{"compound": "K2CaF4", "space_group": "I4/mmm", "method": "EOM-CCSD", "F-centre mean absorption energy ⟨E_abs⟩ (EOM-CCSD) [eV]": 3.09, "lowest F-center absorption energy (EOM-CCSD) [eV]": 2.88, "EOM-CCSD splitting of the F-centre absorption band [eV]": 0.64}